DFT results

- gas-phase reaction SiH(CH3)3 + CH3SH → Si(CH3)3(SCH3) + H2: PBE0-D3(BJ)//ωB97X-D3(BJ) ΔHr(T = 298 K) -55.5 kJ/mol
- amorphous HfOF2, reaction Hf* + 4 F* + 3 H2(g) → Hf vacancy + HfH3F(g) + 3 HF(g) at a top Hf atom (originally bonded to 6 F), 1.39 nm² cell: RPBE//r2SCAN+rVV10 (remark: r2SCAN+rVV10 missed its lab check on which materials etch; one site of one small amorphous model) total reaction energy per atom removed 7.25 eV
- α-cristobalite SiO2(101) with 4.9 single silanols per nm², reaction O-SiH3* + iPrOH → O-SiH2(OiPr)* + H2 (co-reactant's ligand exchange; following O-H* + SiH3(NiPr2) → O-SiH3* + HNiPr2; the grafted Si is bonded to one O of the surface), 1.63 nm² cell: HSE06-D3(BJ)//r2SCAN+rVV10 (remark: not checked against measurements) reactant Ead (negative for exothermic adsorption) -0.89 eV, E_rxn (non-interacting reactants to non-interacting products) -1.31 eV, E(adsorbed products before desorption) − E(separated reactants) -1.38 eV, energy change on desorption of the product molecule (adsorbed → gas) 0.07 eV
- polar Pca2_1 HfO2(001) slab between the (110) faces of two tungsten electrodes shorted together, 8 cation planes thick, bcc W strained to fit the film, abrupt single-domain model, polarization counted from cubic fluorite, with 1/2 H added for each outermost cation at its top interface, polarized toward the top interface, at the interface that the polarization points toward: r2SCAN+rVV10 (remark: not checked against measurements) out-of-plane separation Δz between the film's outermost cations and the electrode's terminating plane 2.61 Å, out-of-plane buckling of the electrode's atomic layer adjacent to the film 0.31 Å, Bader charge per unit area of the electrode half nearer the interface 1.32 e/nm², avg. Bader charge, outermost film H -0.51 e, avg. Bader charge, outermost film O -1.26 e, height of the film's outermost H atom relative to its last cation plane 1.36 Å